DFT results

Crystal; Symmetry; Method; Volume [Å³/atom]
GaPdSn; No. 216; r2SCAN; 20